- Ni4AuGa3 [P4/mmm]: DFT-r2SCAN mean Bader charge (Ni) -0.15 e, mean Bader charge (Au) -0.65 e, mean Bader charge (Ga) 0.42 e
- Y$_5$TeSe$_4$ [C2/m]: r2SCAN+rVV10 mean Bader charge (Y) 1.66 e, mean Bader charge (Te) -1.51 e, mean Bader charge (Se) -1.70 e